{"compound": "GaAlCu₄S₆", "space_group": "No. 8", "system": "+1.2% isotropic strain within the (001) plane", "method": "PET-OMAD-S (machine-learned potential)", "E_strained − E_unstrained [meV/atom]": 2.385, "mean in-plane stress σ_∥ (positive = tensile) [GPa]": 1.744}
{"compound": "alpha-WP₂", "system": "+3% isotropic strain within the (100) plane", "method": "PET-OMat-S (machine-learned potential)", "E_strained − E_unstrained [meV/atom]": 27.23, "mean in-plane stress σ_∥ (positive = tensile) [GPa]": 9.424}
{"compound": "zincblende InP", "system": "-2% isotropic strain within the (110) plane", "method": "Vashishta (force field)", "E_strained − E_unstrained [meV/atom]": 7.775, "mean in-plane stress σ_∥ (positive = tensile) [GPa]": -2.452}
{"compound": "WSe₃", "space_group": "No. 204", "system": "-3% isotropic strain within the (001) plane", "method": "DFT (PBEsol)", "E_strained − E_unstrained [meV/atom]": 28.91, "mean in-plane stress σ_∥ (positive = tensile) [GPa]": -7.694}
{"compound": "3R-WS₂", "space_group": "No. 160", "system": "uniaxially strained by -0.8% along [11̄00]", "method": "optB88-vdW", "E_strained − E_unstrained [meV/atom]": 0.841, "σ (uniaxial, tension positive) [GPa]": -1.849}
{"compound": "ZnHgSSe", "space_group": "No. 160", "system": "-0.5% isotropic strain within the (0001) plane", "method": "DFT (PBEsol)", "E_strained − E_unstrained [meV/atom]": 0.363, "mean in-plane stress σ_∥ (positive = tensile) [GPa]": -0.491}
{"compound": "SnMgPb₂Te₄", "space_group": "No. 160", "system": "-1% isotropic strain within the (112̄0) plane", "method": "DFT-LDA", "E_strained − E_unstrained [meV/atom]": 1.788, "mean in-plane stress σ_∥ (positive = tensile) [GPa]": -0.945}
{"compound": "RbBrF₂", "space_group": "No. 166", "system": "under biaxial strain of -2.25% in the (0001) plane, other dimensions fixed", "method": "r2SCAN+D3(BJ)", "E_strained − E_unstrained [meV/atom]": 3.570, "mean in-plane stress σ_∥ (positive = tensile) [GPa]": -1.022}
{"compound": "RhAsSe", "space_group": "No. 198", "system": "-0.75% isotropic strain within the (111) plane", "method": "PET-OMAD-S (machine-learned potential)", "E_strained − E_unstrained [meV/atom]": 1.394, "mean in-plane stress σ_∥ (positive = tensile) [GPa]": -1.776}
{"compound": "Ag2ZnSiO4", "space_group": "Pc", "system": "+3% biaxial strain in the (001) plane, other dimensions held", "method": "DFT (PBEsol)", "E_strained − E_unstrained [meV/atom]": 15.68, "mean in-plane stress σ_∥ (positive = tensile) [GPa]": 6.183}
{"compound": "SnGe₅N₈", "space_group": "No. 216", "system": "-0.8% isotropic strain within the (001) plane", "method": "DFT-LDA", "E_strained − E_unstrained [meV/atom]": 1.519, "mean in-plane stress σ_∥ (positive = tensile) [GPa]": -3.016}
{"compound": "AlIn₄PAs₄", "space_group": "No. 44", "system": "+3% axial strain along [100] at fixed cross-section", "method": "PET-OMAD-S (machine-learned potential)", "E_strained − E_unstrained [meV/atom]": 7.193, "σ (uniaxial, tension positive) [GPa]": 2.829}
{"compound": "Ga₂FeTe₄", "space_group": "No. 111", "system": "uniaxially strained by -2.4% along [001]", "method": "PET-OMat-S (machine-learned potential)", "remark": "not the ground state", "E_strained − E_unstrained [meV/atom]": 1.227, "σ (uniaxial, tension positive) [GPa]": -0.507}
{"compound": "CdPbBr₂I₂", "space_group": "No. 12", "system": "[010]–[001] shear strain: +2.25%", "method": "r2SCAN+D3(BJ)", "E_strained − E_unstrained [meV/atom]": 0.677, "shear stress τ [GPa]": 0.267}
{"compound": "gamma-InSe", "system": "[11̄00]–[112̄0] shear strain: +1.12%", "method": "r2SCAN+D3(BJ)", "E_strained − E_unstrained [meV/atom]": 0.276, "shear stress τ [GPa]": 0.268}
{"compound": "hexagonal diamond Si", "system": "uniaxially strained by -1% along [0001]", "method": "modified Tersoff (force field)", "E_strained − E_unstrained [meV/atom]": 1.152, "σ (uniaxial, tension positive) [GPa]": -1.845}
{"compound": "gamma-WO₃", "system": "uniaxially strained by +1% along [010]", "method": "DFT (PBEsol)", "remark": "doubtful: the cells may differ in a second way, such as a distortion that only some of them made, so their differences needn't come from the stated change", "E_strained − E_unstrained [meV/atom]": -0.112, "σ (uniaxial, tension positive) [GPa]": -0.104}
{"compound": "InGa₂AsSb₂", "space_group": "No. 44", "system": "uniaxially strained by +4.5% along [001]", "method": "N12", "E_strained − E_unstrained [meV/atom]": 10.14, "σ (uniaxial, tension positive) [GPa]": 2.696}
{"compound": "AsSeCl", "space_group": "No. 156", "system": "-1.5% isotropic strain within the (0001) plane", "method": "PET-MAD-S 1.6+D3(BJ) (machine-learned potential)", "E_strained − E_unstrained [meV/atom]": 3.099, "mean in-plane stress σ_∥ (positive = tensile) [GPa]": -1.450}
{"compound": "Cd4Zn3S6Se", "space_group": "R3m", "system": "+1% biaxial strain in the (0001) plane, other dimensions held", "method": "Stillinger-Weber (force field)", "E_strained − E_unstrained [meV/atom]": 2.506, "mean in-plane stress σ_∥ (positive = tensile) [GPa]": 1.726}
{"compound": "AuLaSe₂", "space_group": "No. 12", "system": "-1% isotropic strain within the (001) plane", "method": "DFT (PBEsol)", "E_strained − E_unstrained [meV/atom]": 0.850, "mean in-plane stress σ_∥ (positive = tensile) [GPa]": -0.480}
{"compound": "Ge₅SSe₃Te", "space_group": "No. 160", "system": "+0.5% isotropic strain within the (0001) plane", "method": "DFT (PBEsol)", "E_strained − E_unstrained [meV/atom]": 0.382, "mean in-plane stress σ_∥ (positive = tensile) [GPa]": 0.554}
{"compound": "Sr₂TeBr₂", "space_group": "No. 166", "system": "uniaxially strained by +1.5% along [0001]", "method": "r2SCAN+D3(BJ)", "E_strained − E_unstrained [meV/atom]": 0.387, "σ (uniaxial, tension positive) [GPa]": 0.220}
{"compound": "B1 GaN", "system": "+4.5% isotropic strain within the (110) plane", "method": "r2SCAN meta-GGA", "E_strained − E_unstrained [meV/atom]": 62.03, "mean in-plane stress σ_∥ (positive = tensile) [GPa]": 21.84}